DFT results

Crystal & Space group & Case & Functional & Result \\
\hline
β-MoB2 & R-3m & neutral Mo vacancy, Mo-rich & DFT (r2SCAN) & unrelaxed formation energy 3.23 eV; change of net moment 0.0 μB \\
BeSiAsP & Cc & O on As's site & r2SCAN with HSE06 band edges & transition level above valence band (+1/0) 1.18 eV; transition level below conduction band (+1/0) 0.53 eV; transition level above valence band (0/-1) 1.28 eV; transition level below conduction band (0/-1) 0.43 eV \\
β-gallium(III) oxide & - & complex formed by substitutional Be on the Ga site and substitutional Sn on the Ga site (Be_Ga–Sn_Ga) & PBE0 & binding energy (positive if they attract) (Be_Ga(0) + Sn_Ga(+1) → Be_Ga–Sn_Ga(+1)) 0.13 eV; binding energy (positive if they attract) (Be_Ga(-1) + Sn_Ga(+1) → Be_Ga–Sn_Ga(0)) 0.51 eV \\
CuTi2O2(PO4)2 & P21/c & (10-2) surface, ending in O over Ti, from the bulk band edges & DFT (r2SCAN) & electron affinity 5.7 eV \\
RhY₃Si₂ & #62 & (001) face, terminated by Y over Si & DFT (r2SCAN) & outer atoms move out from slab middle (Y) -0.09 Å \\
In7Cr9S24 & Cm & (010) surface, ending in In over 2 S, InCr2S4, 2 S, Cr and CrS & DFT (r2SCAN) & surface energy 0.7 J/m2 \\
BaSrPt & P3m1 & - & r2SCAN+rVV10 & nearest neighbours (Sr–Pt) 3.02 Å; nearest neighbours (Ba–Pt) 3.08 Å \\
GaAl2N3 & Cc & interstitial H, in the growth that favours it most & r2SCAN with HSE06 band edges & formation energy with Fermi level at valence band top (charge +1) -0.22 eV; formation energy with Fermi level at valence band top (charge -1) 5.77 eV \\
BaCu(PO4)F & P212121 & (010) surface, ending in half a plane of O over half a plane of O, Cu, O, P, F, BaO, BaO, F, P, O, Cu, 2 O, 2 O and Cu & DFT (r2SCAN) & empty surface states below conduction bottom 0.10 eV; tensile surface stress averaged over directions -1.2 N/m \\
GeAs₂O₄ & #14 & substitutional N on the O site (N_O), Wyckoff position 4e at (0.17, 0.23, 0.81) & r2SCAN with HSE06 band edges & unpaired electrons (charge +1) 0.00; unpaired electrons (charge 0) 1; unpaired electrons (charge -1) 0.00 \\
InPtSc & #189 & (112̄1) face, terminated by 2 Pt over 2 Sc and, on the other side, terminated by Pt over In & DFT (r2SCAN) & mean surface energy 1.24 J/m²; mean tensile surface stress averaged over directions 1.5 N/m \\
RhV & #65 & (110) face, terminated by V over Rh & DFT (r2SCAN) & surface energy 2.4 J/m2 \\